We ran r2SCAN on an O_N-Hᵢ pair in hexagonal GaN (overall spin moment 1 μB when the defect charge is +1, 0 μB when it is 0, metastable arrangement when it is 0) (remark: one charge is never the lowest (negative U); the pair isn't bound at some charges; one charge would lose its carrier to a band; such barriers missed their lab check, and real ones can be far lower) and found that its classical capture barrier from the configuration-coordinate curves (electron capture at charge +1) is 0.20 eV and its classical capture barrier from the configuration-coordinate curves (hole capture at charge 0) is 0.78 eV.

We ran HSE06 on r2SCAN geometries on an O atom (bonded to 1 In and 2 Zn; to 2 In and 2 Zn without the defect; 2.51 Å from the defect) at an O vacancy with one H 2.7 Å away (charge -1; as H on metal; the missing O was bonded to 1 In, 1 Ga and 1 Zn; the metals nearest to the vacant site are Zn at 1.8 Å, In at 1.8 Å, In at 2.8 Å, In at 2.9 Å and Ga at 3.1 Å) in amorphous In-Ga-Zn oxide (In:Ga:Zn = 4:2:3) (remark: such values missed their lab check; a learned potential made the glass; metals trap two of the electrons, and in HSE06 such forms are almost never as stable as charge +1) and found that its quadrupole coupling C_Q of ¹⁷O is -3.49 MHz.

When COOH on Mo(321) with 5.4 preadsorbed I atoms per nm² (supercell area of 1.11 nm²) is calculated with r2SCAN+rVV10//rev-vdW-DF2 (remark: the same calculation in rev-vdW-DF2 missed its lab check on clean surfaces), the formation energy (against H2O(g), CH4(g) and H2(g)) is 1.48 eV and the change in adsorption energy from the clean surface (positive if weaker) is 1.06 eV.

When the reaction Ir(Me-amd)(CO)2* → Ir(Me-amd)(CO)* + CO* on Ir(111) precovered with 15.5 Zn per nm² (1.61 nm² cell, Me-amd: N,N'-dimethylacetamidinate) is calculated with optB88-vdW//rev-vdW-DF2 (remark: the same calculation in rev-vdW-DF2 missed its lab check on clean surfaces' barriers), the activation barrier from the adsorbed reactant is 1.13 eV, the energy of the transition state relative to the gas-phase reactant is -0.29 eV and the energy of the transition state less that on the clean surface, both relative to the gas is 2.92 eV.

We ran PBEsol on HSE06 geometries on a Ge dangling bond (backed by two O and one Ge) with added F (charge 0; 1.7 Å into the amorphous GeO2 from the interface; nearest its centre are F at 0.9 Å, Ge at 0.9 Å and O at 2.1 Å) in a stack of model 2 of the GeO₂/Ge(001) interface (remark: atoms' shifts narrowly missed their lab check; one small model of the interface) and found that its initial-state O 1s binding-energy shift caused by the defect (one atom 3.3 Å from the defect's centre, the lower in value of 2 sorts there) is -0.15 eV, its initial-state O 1s binding-energy shift caused by the defect (one atom 3.3 Å from the defect's centre, the higher in value of 2 sorts there) is -0.03 eV, its initial-state O 1s binding-energy shift caused by the defect (one atom 3.4 Å from the defect's centre) is 0.02 eV, its initial-state O 1s binding-energy shift caused by the defect (mean over 2 atoms 3.5 Å from the defect's centre) is -0.10 eV, its initial-state Ge 2p binding-energy shift caused by the defect (one atom 3.5 Å from the defect's centre) is -0.10 eV and its initial-state O 1s binding-energy shift caused by the defect (one atom 3.7 Å from the defect's centre, the lower in value of 2 sorts there) is -0.16 eV.

When InSb (F-43m) with Be replacing 1.56% of the In atoms (2.3×10²⁰ cm⁻³) (ordered doping with neutral centers, lattice parameters constrained to undoped r2SCAN+rVV10 values, excluding spin-orbit coupling) is calculated with r2SCAN (remark: the same calculation in HSE06 missed its lab check), the computed change in the band gap (undoped host with as many holes in jellium) is 0.002 eV, the rise of the absorption edge (undoped host with as many holes in jellium) is 0.259 eV, the optical effective mass (undoped host with as many holes in jellium) is 0.365 m_e and the unscreened plasma energy (undoped host with as many holes in jellium) is 0.922 eV.

We ran r2SCAN on an O atom (bonded to 1 Ga and 2 Zn; 3.74 Å from the defect) at an O vacancy holding two H (charge +2; as one H on metal and a hydroxyl; the missing O was bonded to 1 Ga and 2 Zn; nearest metals Ga at 1.9 Å, Zn at 2.0 Å, Zn at 2.5 Å, Ga at 3.3 Å and Zn at 3.4 Å) in amorphous In-Ga-Zn oxide (In:Ga:Zn = 1:1:2) (remark: not checked against measurements; a learned potential made the glass; without the cell's charged background, about 0.2 eV higher per unit of positive charge; with the core hole its sign may differ) and found that its initial-state O 1s binding-energy shift (relative to its element's mean in the defect-free film) is 0.45 eV and its initial-state O 1s binding-energy shift (relative to the same atom without the defect) is 0.45 eV.

When the reaction Si-Si + NH3 → Si-NH2 + H-Si of one molecule with one Si-Si bond in SiOₓ glass (x = 1.75, simulated as Si₄₀O₇₀) (one typical bond, r = 2.32 Å, attacked Si with CN_O = 3 and CN_Si = 1, leaving Si with CN_O = 2 and CN_Si = 2, leaving-atom angles to the bond 106°/106°/117°) is calculated with r2SCAN on r2SCAN+rVV10 geometries (remark: the same calculation in r2SCAN+rVV10 missed its lab check on reaction energies; the glass is a bond-switching model; other bonds change too), the reaction energy (from the free gas and the empty glass, negative if favourable) is 0.38 eV.

We ran HSE06 on a Pd_Ge center in alpha-GeSe in Pnma and found that its distance from the Pd atom to its nearest neighbour, Se (charge 0) is 2.46 Å, its displacement of the Pd atom from the lattice site (charge 0) is 1.44 Å, its distance from the Pd atom to its nearest neighbour, Ge (charge -1) is 2.49 Å, its displacement of the Pd atom from the lattice site (charge -1) is 1.46 Å, its distance from the Pd atom to its nearest neighbour, Se (charge -2) is 2.51 Å and its displacement of the Pd atom from the lattice site (charge -2) is 1.20 Å.

When the reaction O-H* + Ta(NtBu)(NEt2)3 → O-Ta(NtBu)(NEt2)2* + HNEt2 (first ligand exchange) on hydroxylated monoclinic HfO₂(-111) surface with terminal and bridging OH densities of 2.3 and 2.3 nm⁻², respectively (1.31 nm² supercell) is calculated with ωB97M-V//r2SCAN+rVV10 (remark: r2SCAN+rVV10 missed its lab check on barriers; the path ends above the lowest product, and the step's own rise may be far lower), the overall barrier (largest rise from any state to a later one, desorption included) is 1.34 eV.

When an Al_Ti center in Pb₂ZrTiO₆ in R3m is calculated with r2SCAN with HSE06 band edges (remark: this method missed its lab check), the highest stable charge is 1 e.

When the V_Zr–B complex in ZrSi₂ in Cmcm (B surrounded by 3 Si and 1 Zr, with matrix Si pushed off the lattice sites) is calculated with r2SCAN, the shortest B-Si distance is 2.07 Å, the shortest B-Zr distance is 2.69 Å, the distance of B from the nearest ideal Si site (a vacated one) is 0.31 Å and the distance of B from the nearest vacated Zr site is 2.9 Å.

When an extra Nb atom in amorphous Ru50Ti50 (relaxed from the largest voids, mean over sites) is calculated with r2SCAN (remark: a learned potential made the glass), the Bader charge of Nb (at rest) is 0.61 e, the Bader volume of Nb (at rest) is 16.2 Å³, the magnetic moment of Nb (at rest) is 0 μB and the distance from Nb to its nearest atom (at rest) is 2.47 Å.

We ran r2SCAN on CdTe in F-43m (stretched along [210], otherwise unconstrained) and found that its stiffness of the softest long-wavelength acoustic wave (at 20% tensile strain) is 1.6 GPa.

When an N atom (bonded to 2 C and Zr) of intact adsorbed ZrCp(NMe2)3 on bare Al(111) surface (adsorbed at a surface density of 0.91 × 10¹⁴ per cm²) is calculated with RPBE ΔSCF on r2SCAN+rVV10 geometries (remark: not checked against measurements; partly dissociated, with a bond stretched by over 18%; the hole is probably overscreened in this small cell; a charge-transfer final state, so the main line may lie higher), the core-level N 1s binding-energy shift (relative to N bonded to 2 C and Zr in gaseous ZrCp(NMe2)3, a mean over 3 such atoms, after adding the adsorbate-free surface's work function) is -0.48 eV.

We ran harmonic transition-state theory on r2SCAN+rVV10//rev-vdW-DF2 on the reaction AlH(CH3)2* + RuF5* → AlH(CH3)2F* + RuF4* on Al/Ru-terminated RuAl(110) (remark: the same calculation in rev-vdW-DF2 missed its lab check on barriers; close to its periodic image, so may depend on the cell's size; only an estimate, as no saddle converged; the slab's lower magnetic state isn't used) and found that its log10 of the forward rate constant in s⁻¹ (200 °C, per site at unit coverages) is 4.4, its log10 of the forward rate constant in s⁻¹ (300 °C, per site at unit coverages) is 5.9 and its log10 of the forward rate constant in s⁻¹ (400 °C, per site at unit coverages) is 7.0.

When a TaCl₅ adsorbate on Al-terminated Al₃Ta(110) bearing 7.2 Cl atoms nm⁻² (supercell area of 1.4 nm²) is calculated with optB88-vdW//rev-vdW-DF2 (remark: the same calculation in rev-vdW-DF2 missed its lab check on clean surfaces; the surface itself rearranges; the layer rearranges into a lower form than its reference; may include a further rebuilding of the surface), the adsorption energy (negative if bound) is -0.86 eV.

When the aqueous Sc(OH)F(H₂O)-OSc(OH)₂(H₂O) + HF + H₃O⁺ reaction (Sc–O cleavage, Sc₂O₃ cluster model) (+3 explicit H2O, 1 M etchant in already associated form, alternative to the lowest route found, entering ligand binds the metal first) is calculated with ωB97M-V/SMD//B3LYP-D4 (remark: this method missed its lab check; the metal has fewer neighbors than in many solids, so may react far more easily than its film; the metal may hold too few waters; ωB97M-V's barriers on metals are below measured ones; forms with a further bridge, which can be much lower, were left out), the Gibbs energy barrier at 25 °C (largest rise from the reactants or any minimum reached first) is 54.4 kJ/mol.

When Bi substituting for Ni in amorphous Ni₅₀Ta₅₀ (average over sites) is calculated with PBEsol on r2SCAN geometries (remark: not checked against measurements; a learned potential made the glass; only 2 sites gave a value), the substitution energy (against bulk Bi and bulk Ni) is 2.42 eV.

We ran TASK on interstitial boron near the interface between Si₄O₅N₂ and Si(001) (0.5 Å into the amorphous Si4O5N2 from interface 2, bonded to 1 O + 2 Si at charge +1, bonded to 1 N + 1 O + 1 Si at charge -1) (remark: one site in one model; one charge is only metastable; its depth differs with its charge; the same calculation in HSE06 missed its lab check) and found that its transition level above valence band of Si (+1/0) is 1.10 eV.

We ran r2SCAN+rVV10 on the band of the rock of SiH2 bonded to two O (mixed with the skeletal bend at SiH2 bonded to two O; one mode per cell) at the reacting site after the step O-SiH2(NEt2)* + H2O → O-SiH2(OH)* + HNEt2 (earlier: SiH2(NEt2)2 binds at O-H and loses NEt2 as HNEt2) on amorphous InGaZnO₄ with 6.9 OH/nm² (1.2 nm² surface cell) (remark: not checked against measurements; one small patch, and a learned potential made the glass; the product may have lower forms) and found that its infrared intensity (per cell, field normal to the surface) is 54 km/mol.

We ran LAK with a full core hole on r2SCAN geometries on an O atom (neighbours Ga at 1.83 Å (which has 4 O), Zn at 1.90 Å (4 O), Zn at 1.96 Å (5 O)) in amorphous gallium zinc oxide with an atomic Ga:Zn ratio of 1:2 (non-defective cell, melt-quench realization 3, spectrum broadened by 1 eV, photon energies calibrated using the experimental ZnO peak) (remark: such values missed their lab check; a learned potential made the glass) and found that its onset of the O K-edge absorption (where the cross-section reaches 0.25 Mb) is 532.02 eV, its centroid of the O K-edge absorption (over 528 to 548 eV) is 538.33 eV, its peak energy of the O K-edge absorption (1st of 3 peaks) is 534.7 eV, its peak energy of the O K-edge absorption (2nd of 3 peaks) is 542.4 eV and its peak energy of the O K-edge absorption (3rd of 3 peaks) is 544.4 eV.

When a Hf_Al-N_O pair in corundum (Al₂O₃) (-1 charge state, S = 1/2, symmetry close to C1) is calculated with HSE06, the net spin on all the Al atoms is 0.05 electrons, the net spin on all the Hf atoms is 0.64 electrons, the net spin on all the N atoms is 0.00 electrons and the net spin on all the O atoms is 0.31 electrons.

When an ordered monolayer of the carboxylic acid C7H6O2 (R-COOH → RCOO* + H*, R = phenyl, H* on a surface anion) on bare wurtzite ZnO(10-10) is calculated with BEEF-vdW on rev-vdW-DF2 geometries (remark: this kind of calculation missed its lab check), the packing density with the lowest energy per molecule (out of 2.39, 2.98 and 3.98) is 2.98 molecules/nm².

When the gas-phase reaction RuCp2 + Si(OH)(OSiH3)3 → RuCp(OH) + Si(OSiH3)3(cyclo[CHCHCHCHCH]) (second reactant: a molecular model of a lone silanol; surface modeled: silica) is calculated with ωB97X-D3(BJ) (remark: another of the model's groups binds in the highest saddle, which may lie too low), the transition-state entropy at 298 K and 1 bar (relative to the separated reactants, singlet path, step 1 of 2) is -222.9 J/(mol K) and the zero-point contribution to the transition-state enthalpy (relative to the separated reactants, singlet path, step 1 of 2) is 4.6 kJ/mol.

We ran DD-PBE0 on HSE06 geometries on a P_Ge-P_Si pair in zinc-blende SiGe in F-43m (chemically ordered alloy, defect charge +1, spin state S = 1/2, approximate point group C3v) and found that its net spin on all the Ge atoms is 0.22 electrons, its net spin on all the P atoms is 0.55 electrons and its net spin on all the Si atoms is 0.24 electrons.

We ran HSE06 on In on Sn's site next to In on Sn's site in rutile SnO2 in P42/mnm (charge +1, spin 3/2, about C1 symmetry, nucleus: O with 2 Sn at 2.16 to 2.17 Å and 1 In at 2.29 Å, 2.93 Å from the atom with the most spin) (remark: a lower, rearranged state exists; a state with opposed spins is lower; the ground state is unsure) and found that its isotropic ¹⁷O hyperfine coupling a is -17.0 MHz, its axial ¹⁷O hyperfine coupling b (A∥ = a + 2b) is -43.9 MHz, its quadrupole coupling eQVzz/h of ¹⁷O is -13.7 MHz, its field-gradient asymmetry η is 0.26, its net spin on the atom (in its Voronoi cell) is 0.902 electrons and its net s spin on the atom (in its PAW sphere) is 0.013 electrons.

We ran PBEsol on the band of the antisymmetric Ru-C stretch of C bonded to O and Ru (one mode per cell) at the reacting site after the step O-Ru(C5H5)(CO)2* + H2O → O-Ru(OH)(CO)2* + CpH (earlier: RuCpEt(CO)2 binds at O-H and loses Et as C2H6) on α-cristobalite SiO₂(101) slab bearing 4.9 single silanols (≡Si-OH) per square nanometer of surface (1.6 nm² surface cell) (remark: such values missed their lab check in r2SCAN+rVV10; the product may have lower forms; less sure, as it couples to atoms that were held) and found that its harmonic wavenumber is 544 cm-1.

We ran PBEsol on rescaled r2SCAN geometries on cleavage along a (111) plane doped with P at Si sites in Si in Fd-3m (7.8 P atoms/nm² (1 per primitive in-plane cell), charge-neutral supercell, cleaved between atomic layers 2.36 Å apart) (remark: not checked against measurements) and found that its change in the relaxed work of separation per P atom (its segregation energy from the crystal to the new surface, negative if it embrittles) is -1.36 eV, its relative change in the relaxed work of separation (from the pure crystal's) is -52.1 % and its relaxed work of separation (both faces together) is 1.56 J/m².

We ran PBEsol on the band of the antisymmetric Al-N stretch of N bonded to three Al and Hf (mixed with the Hf-N stretch of N bonded to three Al and Hf; the highest in wavenumber of 3 such; one mode per cell) at the reacting site after the step Hf(NMe2)4 → Hf(NMe2)3* + NMe2* on pristine AlN(10-10) (0.9 nm² surface cell) (remark: the product may have lower forms) and found that its mean length of the stretching bonds is 1.888 Å.

We ran PBEsol on W randomly substituted for Rh in RhAl in Pm-3m (c = 11.8/100 per lattice site, or 24% relative to Rh sites only) and found that its shortest distance from W to the nearest W is 2.44 Å, its shortest distance from W to the nearest Rh is 2.91 Å, its shortest distance from W to the nearest Al is 2.50 Å, its shortest distance from Rh to the nearest Rh is 2.89 Å, its shortest distance from Rh to the nearest Al is 2.43 Å and its shortest distance from Al to the nearest Al is 2.70 Å.

We ran r2SCAN ΔSCF on r2SCAN+rVV10 geometries on a surface Si atom (bonded to 3 N, and to F of the adsorbate; 0.3 Å below the adsorbate-free surface's top heavy atom; one of 3 alike) beside the adsorbed product of the step WF5* → WF4* + F* (earlier: WF6 dissociates at its bond to F) on pristine β-Si₃N₄(0001) (adsorbed at a surface density of 0.67 × 10¹⁴ per cm²) (remark: its lab check passed, but had no case like this; the surface is metastable, as it has a lower form; the product may have lower forms) and found that its core-level Si 2p3/2 binding energy (from the vacuum level of the adsorbate-free surface, calibrated to one measured line) is 108.10 eV, its core-level Si 2p3/2 binding-energy shift (relative to the substrate's own line) is 1.29 eV, its initial-state part of the Si 2p3/2 shift (relative to the substrate's own line) is 1.09 eV and its final-state (screening) part of the Si 2p3/2 shift (relative to the substrate's own line) is 0.20 eV.